rhombohedral Cs₃K₂AuAs₂(112̄0) (R3̄m, No. 166), 11.9 Å thin film by PET-MAD-S 1.6 (machine-learned potential) => specific surface energy 0.33 J m-2
Pd6AgZn2 (Fmmm), (001) surface, 12.0 Å film by DFT (r2SCAN) => density of states within about 0.2 eV of the Fermi energy 0.523 states/eV per atom
monoclinic Hf₄TiSSe₉ (Cm, No. 8), 2D slab, 2-layer-thick film by HSE06+D3 => mean nearest-neighbor separation 2.597 Å, thickness between the outermost atoms 9.530 Å, mean layer spacing 6.328 Å
monoclinic TiMoSe₄ (Cm, No. 8), neutral antisite molybdenum on the titanium sublattice, 36 atoms per supercell by rVV10 => density of states within about 0.4 eV of the Fermi energy 0.583 states/eV per atom
rhombohedral RhTe₆Br₃ (R3̄c, No. 167), substitutional iodine on the bromine site, 1 out of 12 by DFT-PBEsol => calculated widest band gap in the vicinity of the Fermi level 1.031 eV, calculated energy of the lowest unoccupied state relative to the highest occupied state 1.031 eV
Cs2SnSb2 (C2/c), Si substituting for Sb, 1 in 12 by hybrid DFT (HSE06) => calculated widest band gap in the vicinity of the Fermi level 0.943 eV, calculated energy of the lowest unoccupied state relative to the highest occupied state 0.943 eV, net spin magnetization integrated over the cell 1 μ_B, max. atomic spin moment ms 0.370 μ_B
triclinic HgTeCl (P1̄, No. 2), 2D slab, 2-layer-thick film by rVV10 => orientationally averaged effective hole mass (harmonic average) 0.202 m_e
cubic Ca₂RhPd (Fm3̄m, No. 225), neutral antisite calcium on the palladium sublattice, 32-atom supercell, referenced to the pure elements by DFT-PBEsol => formation energy 1.30 eV
Cd3Se2Te (Imm2), (100) surface, 13.2 Å film by MACE-MPA-0 (machine-learned potential) => specific surface energy 0.21 J m-2
rhombohedral Zn₄SSeTe₂ (R3m, No. 160), substitutional antimony on the zinc site (next to 3 S and 1 Te), 1 out of 16 by DFT (r2SCAN) => net spin magnetization integrated over the cell 1 μ_B, max. atomic spin moment ms 0.335 μ_B
monoclinic RbTlO (C2/m, No. 12), neutral vacant oxygen site, 36 atoms per supercell by DFT (r2SCAN) => average outward displacement of the defect's nearest neighbors -0.091 Å, maximum host-atom displacement 0.198 Å
tetragonal Ag₂PO₄ (I4/mmm, No. 139), neutral vacant silver site, 28 atoms per supercell by mBEEF => density of states within about 0.4 eV of the Fermi energy 0.394 states/eV per atom
monoclinic In₃Al₅N₈ (Cm, No. 8), substitutional tin on the aluminum site (site 4 of 5), 1 out of 10 by RS-DDH (remark: doubtful) => net spin magnetization integrated over the cell 0.500 μ_B, max. atomic spin moment ms 0.075 μ_B
HfPd₂In, (110)-cut slab, about 10 Å thick, with magnesium in place of the outermost indium by hybrid DFT (HSE06) => calculated band gap Eg 0.00 eV
cubic HfAgCuIn(110) (F4̄3m, No. 216), 9.2 Å thin film by DFT (r2SCAN) => mean nearest-neighbor separation 2.769 Å, film thickness t from the outermost nuclear positions 7.763 Å, shortest interatomic distance 2.694 Å
tetragonal indium bismuthide (I4/m, No. 87), neutral hydrogen at an interstitial site, 24 atoms per supercell by hybrid DFT (HSE06) => density of states within about 0.4 eV of the Fermi energy 0.424 states/eV per atom